Relaxed structures from a DFT study of Ti on Ga's site at the Ga core of the 30° Shockley partial in GaAs (F-43m)

They can include metastable forms and reference structures, such as a clean host or a free molecule. Learned potentials proposed many of the starting structures, and made any amorphous part.

The defect in the dipole's cell (As288Ga287Ti, net moment 1 μB), relaxed in r2SCAN:
576
Lattice="21.4436 -19.6645 0.9696 20.3312 19.6645 -0.8532 0 0 16.0337" pbc="T T T"
As 12.494 9.408 -0.362
Ga 28.724 10.222 -0.283
As 17.197 6.133 -0.185
Ga 19.518 6.942 -0.151
Ga 26.459 6.935 -0.2
As 19.49 9.395 -0.166
As 26.427 9.386 -0.207
Ga 14.83 10.216 -0.237
Ga 21.806 10.207 -0.159
As 14.854 12.676 -0.214
Ga 24.115 13.477 -0.152
As 21.915 2.851 -0.069
Ga 17.263 3.682 -0.118
Ga 24.221 3.669 -0.093
As 24.153 6.121 -0.149
As 21.805 12.662 -0.127
Ga 17.184 13.491 -0.14
As 17.245 15.947 -0.06
As 24.137 15.932 -0.08
Ga 22.027 0.399 0.048
Ga 19.575 16.781 -0.03
As 12.97 -0.456 0.142
Ga 15.215 0.415 0.053
Ga 26.862 -2.859 0.238
Ga 12.987 -2.917 0.287
As 29.293 -6.937 0.401
As 31.636 -3.584 0.393
Ga 10.73 -6.305 0.471
Ga 31.622 -6.068 0.493
As 10.757 -3.895 0.476
As 8.392 -7.008 0.596
Ga 6.099 -2.901 0.718
Ga 33.987 -2.792 0.847
As 6.14 -0.426 0.857
Ga 3.902 0.444 0.962
As 41.207 -0.418 1.087
Ga 38.911 0.418 1.135
As 4.221 2.886 1.201
As 34.071 -0.343 1.343
Ga 6.582 3.688 1.265
As 6.637 6.145 1.368
Ga 34.488 3.771 1.528
As 34.523 6.208 1.549
Ga 8.982 6.931 1.556
Ga 11.328 10.256 1.615
As 11.428 2.81 1.682
As 32.194 2.987 1.705
As 13.69 6.131 1.72
Ga 29.912 6.992 1.678
As 29.892 9.433 1.697
As 9.583 -0.621 1.763
Ga 13.744 3.675 1.797
As 27.625 6.132 1.796
Ga 16.019 6.946 1.804
As 16.002 9.402 1.78
As 22.963 9.388 1.842
Ga 18.327 10.215 1.834
Ga 25.272 10.2 1.805
As 25.263 12.652 1.833
As 18.435 2.856 1.91
As 25.385 2.854 1.916
Ga 20.748 3.67 1.922
Ga 27.683 3.675 1.861
As 20.682 6.123 1.862
Ga 22.994 6.935 1.855
As 18.339 12.671 1.867
Ga 20.659 13.489 1.887
As 30.012 -0.413 1.979
Ga 25.521 0.401 2.014
As 20.707 15.946 1.966
Ga 23.023 16.775 1.952
As 16.279 -0.415 2.114
As 23.22 -0.42 2.05
Ga 11.766 0.397 2.075
Ga 18.577 0.408 2.07
As 18.733 -16.785 2.212
Ga 21.044 -15.956 2.174
As 21.043 -3.684 2.191
Ga 16.409 -2.867 2.217
Ga 23.356 -2.871 2.193
As 21.108 -13.5 2.251
Ga 16.499 -12.663 2.316
Ga 23.427 -12.683 2.261
As 16.502 -10.213 2.338
As 23.45 -10.227 2.289
Ga 18.812 -9.402 2.292
Ga 25.774 -9.414 2.332
As 25.766 -6.958 2.306
As 18.789 -6.95 2.274
Ga 21.101 -6.136 2.257
As 14.117 -3.703 2.307
As 28.048 -3.682 2.287
Ga 30.368 -2.823 2.324
Ga 14.156 -6.157 2.353
Ga 28.09 -6.137 2.378
Ga 9.556 -3.01 2.407
As 30.45 -10.257 2.483
Ga 11.876 -9.44 2.469
As 11.861 -6.997 2.497
As 32.792 -6.932 2.533
Ga 32.115 0.651 2.456
Ga 7.234 -6.202 2.615
Ga 35.134 -6.142 2.746
As 7.251 -3.757 2.667
Ga 7.494 0.415 2.744
As 35.188 -3.681 2.825
Ga 37.543 -2.882 2.923
As 2.828 -0.424 2.968
Ga 0.542 0.422 3.024
As 37.772 -0.428 3.13
Ga 35.488 0.379 3.258
As 7.797 2.828 3.258
As 35.616 2.867 3.477
Ga 10.171 3.588 3.607
As 10.165 6.073 3.593
Ga 33.376 7 3.573
As 12.495 9.407 3.646
Ga 31.085 3.85 3.71
As 31.049 6.265 3.691
Ga 12.494 6.932 3.698
Ga 28.738 10.222 3.721
As 14.929 2.854 3.845
As 17.192 6.124 3.824
Ga 26.467 6.946 3.805
As 19.491 9.393 3.84
As 26.433 9.397 3.799
Ga 14.827 10.223 3.77
Ga 21.809 10.21 3.849
As 14.846 12.686 3.794
As 21.92 2.853 3.937
As 28.842 2.861 3.857
Ga 17.256 3.671 3.894
Ga 24.223 3.669 3.914
As 24.162 6.123 3.857
Ga 19.514 6.938 3.858
As 21.817 12.667 3.879
Ga 17.178 13.491 3.873
Ga 24.131 13.487 3.854
As 24.181 15.946 3.924
Ga 22.063 0.403 4.046
Ga 28.895 0.38 4.004
As 17.232 15.947 3.96
Ga 19.561 16.777 3.984
As 19.768 -0.417 4.065
As 26.614 -0.424 4.07
Ga 15.058 0.41 4.087
As 22.186 -16.782 4.171
Ga 17.579 -15.96 4.234
Ga 24.514 -15.952 4.182
As 17.577 -3.688 4.218
As 24.528 -3.693 4.221
Ga 19.879 -2.868 4.186
As 12.734 -0.435 4.198
As 17.64 -13.501 4.301
As 24.585 -13.497 4.268
Ga 19.95 -12.681 4.264
Ga 26.916 -12.684 4.331
As 19.965 -10.224 4.292
Ga 22.281 -9.41 4.289
As 15.327 -6.96 4.342
As 22.264 -6.956 4.271
Ga 17.631 -6.14 4.28
Ga 24.585 -6.146 4.295
Ga 12.94 -2.884 4.3
Ga 26.846 -2.868 4.256
As 13.048 -10.232 4.444
As 26.951 -10.223 4.351
Ga 15.349 -9.408 4.354
As 29.298 -6.933 4.408
As 31.657 -3.581 4.399
Ga 29.285 -9.406 4.459
Ga 10.671 -6.141 4.488
Ga 31.628 -6.065 4.499
As 10.637 -3.661 4.499
As 8.384 -6.994 4.604
Ga 6.169 -2.902 4.719
Ga 34.038 -2.838 4.84
As 6.415 -0.438 4.814
Ga 4.088 0.417 4.931
Ga 32.232 0.663 4.918
As 41.15 -0.423 5.118
Ga 38.861 0.417 5.185
As 4.25 2.873 5.199
As 34.364 -0.425 5.283
Ga 6.597 3.677 5.258
As 6.647 6.139 5.364
Ga 34.513 3.761 5.5
As 34.535 6.2 5.553
Ga 8.987 6.93 5.557
Ga 11.328 10.256 5.622
As 11.386 2.786 5.713
As 32.227 2.99 5.667
As 13.678 6.113 5.732
Ga 29.902 7.007 5.721
As 29.889 9.444 5.72
Ga 13.724 3.65 5.814
Ga 27.671 3.683 5.841
As 27.617 6.139 5.807
Ga 16.011 6.934 5.81
As 16 9.392 5.782
As 22.961 9.386 5.849
Ga 18.326 10.207 5.84
Ga 25.271 10.196 5.815
As 25.258 12.646 5.847
As 18.441 2.857 5.917
As 25.376 2.855 5.928
Ga 20.752 3.67 5.93
As 20.684 6.122 5.869
Ga 22.996 6.934 5.86
As 18.344 12.664 5.869
Ga 20.663 13.486 5.89
Ga 23.034 16.78 5.945
As 30.225 -0.354 5.974
Ga 18.596 0.409 6.043
As 20.718 15.943 5.964
As 16.304 -0.42 6.061
As 23.19 -0.423 6.082
Ga 25.478 0.402 6.061
As 18.718 -16.785 6.222
Ga 21.033 -15.954 6.185
As 21.038 -3.687 6.206
Ga 16.411 -2.871 6.21
Ga 23.349 -2.873 6.206
As 21.102 -13.499 6.26
Ga 16.505 -12.663 6.321
Ga 23.421 -12.676 6.27
As 23.45 -10.22 6.297
Ga 18.812 -9.403 6.303
Ga 25.776 -9.407 6.343
As 18.787 -6.951 6.288
As 25.774 -6.949 6.314
Ga 14.161 -6.16 6.347
Ga 21.098 -6.139 6.27
As 14.119 -3.707 6.285
As 28.072 -3.662 6.29
Ga 30.398 -2.788 6.323
Ga 11.627 0.385 6.271
As 16.504 -10.214 6.35
Ga 11.875 -9.44 6.447
As 11.864 -6.999 6.439
Ga 28.102 -6.123 6.384
As 30.451 -10.259 6.489
As 32.79 -6.933 6.542
Ga 7.228 -6.215 6.634
Ga 9.523 -3.008 6.624
As 7.225 -3.774 6.713
Ga 35.131 -6.149 6.767
As 35.177 -3.69 6.859
Ga 37.527 -2.876 6.945
As 2.873 -0.417 6.907
Ga 7.352 0.435 6.943
Ga 0.583 0.422 6.98
As 37.708 -0.416 7.187
As 9.517 -0.614 7.253
Ga 35.416 0.451 7.322
As 7.759 2.854 7.286
As 35.605 2.906 7.492
Ga 10.149 3.604 7.63
As 10.155 6.082 7.604
Ga 33.372 6.998 7.576
Ga 31.084 3.737 7.699
As 31.069 6.187 7.691
Ga 12.489 6.932 7.706
As 12.495 9.404 7.653
Ga 28.723 10.223 7.736
As 17.197 6.133 7.832
Ga 26.459 6.936 7.819
As 19.49 9.394 7.849
As 26.426 9.387 7.811
Ga 14.832 10.207 7.775
As 14.86 12.664 7.795
Ga 28.997 0.441 7.939
As 14.949 2.853 7.852
As 21.915 2.851 7.949
As 28.815 2.885 7.855
Ga 17.263 3.683 7.899
Ga 24.22 3.67 7.927
As 24.152 6.122 7.869
Ga 19.518 6.941 7.865
Ga 21.806 10.207 7.858
As 21.806 12.661 7.889
Ga 17.189 13.485 7.875
Ga 24.115 13.477 7.864
As 24.138 15.931 7.936
As 26.698 -0.411 8.047
As 17.254 15.941 7.955
Ga 19.585 16.777 7.987
As 19.724 -0.415 8.085
Ga 15.215 0.415 8.07
Ga 22.025 0.399 8.069
As 22.195 -16.783 8.169
Ga 17.583 -15.957 8.249
Ga 24.522 -15.954 8.179
As 17.561 -3.684 8.229
As 24.539 -3.685 8.227
Ga 19.865 -2.866 8.196
As 12.97 -0.455 8.158
As 17.64 -13.499 8.312
As 24.588 -13.499 8.267
Ga 19.95 -12.68 8.275
Ga 26.922 -12.695 8.333
As 19.969 -10.224 8.301
Ga 22.284 -9.408 8.299
As 22.271 -6.953 8.279
Ga 17.619 -6.138 8.291
Ga 24.591 -6.14 8.302
Ga 12.987 -2.916 8.305
Ga 26.858 -2.86 8.255
As 26.951 -10.231 8.356
Ga 15.338 -9.409 8.363
As 15.312 -6.957 8.353
As 29.293 -6.939 8.417
As 31.641 -3.59 8.409
As 13.028 -10.217 8.452
Ga 29.283 -9.413 8.466
Ga 10.729 -6.303 8.489
Ga 31.622 -6.073 8.509
As 10.757 -3.894 8.493
As 8.392 -7.007 8.614
Ga 6.1 -2.901 8.734
Ga 34.001 -2.817 8.857
As 6.143 -0.427 8.872
Ga 3.906 0.444 8.976
As 41.233 -0.424 9.104
Ga 38.945 0.413 9.158
As 4.221 2.885 9.218
As 34.158 -0.371 9.264
Ga 6.581 3.687 9.282
As 6.637 6.144 9.384
Ga 34.497 3.749 9.538
As 34.529 6.191 9.559
Ga 8.982 6.928 9.572
Ga 11.328 10.248 9.63
As 11.428 2.81 9.699
As 32.197 2.998 9.711
As 13.69 6.131 9.737
Ga 29.91 6.995 9.703
As 29.892 9.435 9.718
As 9.583 -0.62 9.779
Ga 13.744 3.675 9.814
As 27.623 6.135 9.816
Ga 16.019 6.946 9.821
As 16.001 9.401 9.798
Ga 25.271 10.201 9.823
As 18.434 2.858 9.928
As 25.386 2.855 9.936
Ga 20.747 3.671 9.94
Ga 27.684 3.678 9.881
As 20.681 6.124 9.879
Ga 22.993 6.936 9.873
As 22.962 9.389 9.859
Ga 18.327 10.212 9.851
As 18.341 12.667 9.883
As 25.263 12.653 9.851
Ga 20.66 13.486 9.904
As 30.053 -0.409 9.995
Ga 25.522 0.402 10.038
As 20.711 15.942 9.985
Ga 23.027 16.774 9.969
As 16.277 -0.414 10.131
As 23.221 -0.42 10.071
Ga 11.766 0.397 10.091
Ga 18.575 0.409 10.088
As 18.734 -16.789 10.226
Ga 21.044 -15.956 10.19
As 21.043 -3.685 10.208
Ga 16.409 -2.867 10.234
Ga 23.355 -2.87 10.21
As 21.107 -13.501 10.267
Ga 16.501 -12.668 10.332
Ga 23.426 -12.684 10.277
As 23.449 -10.228 10.305
Ga 18.811 -9.404 10.308
Ga 25.773 -9.415 10.349
As 18.789 -6.952 10.291
As 25.766 -6.958 10.322
Ga 21.101 -6.137 10.274
As 14.116 -3.702 10.324
As 28.049 -3.681 10.3
Ga 30.37 -2.829 10.335
As 16.503 -10.218 10.354
Ga 14.155 -6.156 10.37
Ga 28.091 -6.138 10.393
Ga 9.556 -3.009 10.424
Ga 32.187 0.653 10.39
As 30.448 -10.262 10.499
Ga 11.876 -9.438 10.488
As 11.861 -6.995 10.514
As 32.792 -6.943 10.547
Ga 7.234 -6.201 10.633
As 7.25 -3.756 10.685
Ga 35.139 -6.172 10.755
As 35.2 -3.723 10.821
Ga 7.494 0.415 10.761
Ga 37.55 -2.894 10.937
As 2.841 -0.425 10.984
Ga 0.561 0.422 11.038
As 37.805 -0.441 11.139
Ga 35.524 0.36 11.2
As 7.796 2.828 11.275
As 35.621 2.848 11.49
Ga 10.17 3.587 11.625
As 10.164 6.072 11.61
Ga 33.381 6.993 11.583
Ga 31.098 3.838 11.734
As 31.056 6.255 11.709
Ga 12.493 6.931 11.715
As 12.494 9.405 11.664
Ga 28.737 10.223 11.741
As 17.191 6.126 11.842
Ga 26.466 6.947 11.824
As 26.432 9.399 11.817
Ga 14.827 10.22 11.79
As 14.844 12.682 11.816
As 14.928 2.855 11.862
As 28.85 2.861 11.873
Ga 17.254 3.672 11.912
Ga 24.222 3.671 11.932
As 24.16 6.124 11.875
Ga 19.513 6.939 11.876
As 19.49 9.394 11.859
Ga 21.808 10.21 11.867
As 21.816 12.667 11.898
Ga 17.178 13.485 11.889
Ga 24.13 13.487 11.872
As 24.18 15.947 11.943
Ga 28.926 0.381 12.019
As 21.919 2.854 11.954
As 17.235 15.94 11.974
Ga 19.562 16.776 12
As 19.767 -0.417 12.082
As 26.638 -0.422 12.084
Ga 15.057 0.411 12.104
Ga 22.061 0.403 12.064
As 22.186 -16.781 12.188
Ga 24.513 -15.952 12.199
As 17.577 -3.688 12.234
As 24.532 -3.691 12.238
Ga 19.879 -2.868 12.203
As 12.732 -0.435 12.215
Ga 17.582 -15.968 12.252
As 17.641 -13.506 12.317
As 24.584 -13.498 12.284
Ga 19.95 -12.683 12.281
Ga 26.915 -12.687 12.348
As 19.965 -10.226 12.309
Ga 22.282 -9.41 12.306
As 22.266 -6.955 12.288
Ga 17.631 -6.14 12.296
Ga 24.586 -6.145 12.312
Ga 12.94 -2.883 12.317
Ga 26.85 -2.867 12.272
As 26.948 -10.227 12.367
Ga 15.349 -9.409 12.369
As 15.327 -6.961 12.358
As 29.291 -6.944 12.424
As 31.638 -3.611 12.408
As 13.05 -10.237 12.458
Ga 29.281 -9.414 12.476
Ga 10.67 -6.14 12.505
Ga 31.62 -6.087 12.513
As 10.636 -3.66 12.517
As 8.384 -6.993 12.622
Ga 6.169 -2.902 12.737
Ga 34.018 -2.906 12.806
As 6.416 -0.438 12.833
Ga 32.294 0.634 12.891
Ga 4.09 0.417 12.952
As 41.17 -0.425 13.126
As 34.429 -0.531 13.199
Ga 38.887 0.415 13.197
As 4.249 2.874 13.217
Ga 6.597 3.677 13.276
As 6.647 6.138 13.381
Ga 34.533 3.755 13.532
As 34.54 6.199 13.563
Ga 8.987 6.929 13.574
Ga 11.327 10.255 13.64
As 11.386 2.786 13.73
As 32.252 2.96 13.681
Ga 29.907 7.001 13.736
As 29.891 9.439 13.736
Ga 13.724 3.651 13.832
As 13.678 6.114 13.75
As 27.619 6.138 13.822
Ga 16.01 6.937 13.83
As 15.998 9.395 13.804
Ga 25.27 10.197 13.833
As 18.44 2.857 13.934
As 25.379 2.854 13.943
Ga 20.751 3.671 13.946
Ga 27.675 3.682 13.856
As 20.683 6.123 13.886
Ga 22.995 6.934 13.878
As 22.961 9.387 13.867
Ga 18.325 10.209 13.859
As 25.257 12.647 13.865
As 18.341 12.665 13.889
Ga 20.661 13.488 13.909
As 30.267 -0.355 13.982
As 20.715 15.944 13.984
Ga 23.031 16.781 13.964
As 16.303 -0.42 14.077
As 23.194 -0.423 14.095
Ga 18.594 0.408 14.059
Ga 25.485 0.401 14.071
As 18.718 -16.783 14.246
Ga 21.031 -15.952 14.203
As 21.04 -3.686 14.222
Ga 16.411 -2.872 14.227
Ga 23.352 -2.872 14.222
As 21.104 -13.496 14.278
Ga 16.508 -12.66 14.336
Ga 23.423 -12.675 14.287
As 23.451 -10.219 14.314
Ga 18.813 -9.401 14.319
As 18.788 -6.949 14.305
As 25.775 -6.948 14.331
Ga 21.1 -6.138 14.286
As 14.119 -3.708 14.302
As 28.075 -3.662 14.306
Ga 30.402 -2.791 14.336
Ga 11.626 0.385 14.289
As 16.505 -10.211 14.365
Ga 25.777 -9.406 14.359
Ga 14.161 -6.16 14.363
Ga 28.104 -6.123 14.401
As 30.45 -10.26 14.506
Ga 11.876 -9.443 14.461
As 11.864 -7.001 14.454
As 32.788 -6.936 14.561
Ga 9.523 -3.008 14.642
Ga 7.228 -6.214 14.651
As 7.225 -3.773 14.731
Ga 35.127 -6.142 14.789
As 35.165 -3.683 14.872
As 2.869 -0.416 14.928
Ga 37.528 -2.873 14.953
Ga 0.578 0.423 15.001
Ga 7.351 0.436 14.962
As 37.697 -0.412 15.166
As 9.516 -0.614 15.272
Ti 35.311 0.405 15.332
As 7.759 2.854 15.303
As 35.623 2.923 15.537
Ga 10.149 3.605 15.647
As 10.155 6.084 15.622
Ga 33.374 6.995 15.587
Ga 31.096 3.716 15.716
As 31.075 6.173 15.702
Ga 12.489 6.935 15.724
Ga 29.005 0.439 15.94
As 14.949 2.853 15.869
As 28.819 2.882 15.867
As 19.725 -0.416 16.099
As 26.703 -0.411 16.055
As 22.193 -16.782 16.186
Ga 24.521 -15.954 16.197
As 17.561 -3.684 16.245
As 24.542 -3.684 16.244
Ga 19.866 -2.866 16.212
Ga 17.588 -15.929 16.277
As 17.649 -13.478 16.329
As 24.588 -13.499 16.284
Ga 19.958 -12.67 16.292
Ga 26.922 -12.694 16.35
As 19.973 -10.217 16.319
Ga 22.288 -9.404 16.316
As 22.273 -6.95 16.296
Ga 17.619 -6.138 16.307
Ga 24.593 -6.138 16.319
As 26.951 -10.23 16.374
Ga 15.338 -9.41 16.379
As 15.312 -6.957 16.369
As 13.028 -10.219 16.466
Ga 29.284 -9.411 16.483
